Calculated properties

GGA-PBEsol predicts that CsGaH$_{2}$ (cesium gallium hydride) [Cmcm, no. 63] has an average volume per atom of 21 Å³/atom.

PET-OMat-S (machine-learned potential) gives intermetallic Pd$_{2}$AgCu$_{3}$ [P4/mmm, no. 123] an average volume per atom of 14 Å³/atom.

r²SCAN gives intermetallic Cu$_{3}$In [I4/mmm, no. 139] an average volume per atom of 14 Å³/atom.

AM05 gives CoPdCu$_{2}$N (cobalt palladium copper nitride) [P4/mmm, no. 123] an average volume per atom of 11 Å³/atom.

MS0 gives intermetallic AuAg$_{2}$In [P4/mmm, no. 123] an average volume per atom of 18 Å³/atom.

DFT-LDA gives TaAs (tantalum arsenide) [I4$_{1}$md, no. 109] an average volume per atom of 17 Å³/atom.

r2SCAN+rVV10 predicts that CuZn5 [R32] has an average volume per atom of 13 Å³/atom.

r²SCAN gives Cd6SSe5 [P3m1] an average volume per atom of 28 Å³/atom.